hydroxylated α-cristobalite SiO2(101) (single silanols, 4.9 OH/nm²), C atom (in C12H15HfS; bonded to 3 C and Hf; one of 2 alike) of the adsorbed product of the step O-Hf(MeCp)2(OMe)* + H2S → O-Hf(MeCp)2(SH)* + MeOH (earlier: Hf(MeCp)2Me(OMe) binds at O-H and loses Me as CH4), adsorbed at an areal density of 0.61/nm² by r2SCAN ΔSCF on r2SCAN+rVV10 geometries (remark: not checked against measurements; the product may have lower forms) => core-level C 1s binding-energy shift (relative to C bonded to 3 C and Hf in gaseous Hf(MeCp)2Me(OMe)) 0.31 eV, initial-state part of the C 1s shift (relative to C bonded to 3 C and Hf in gaseous Hf(MeCp)2Me(OMe)) 0.88 eV, final-state (screening) part of the C 1s shift (relative to C bonded to 3 C and Hf in gaseous Hf(MeCp)2Me(OMe)) -0.57 eV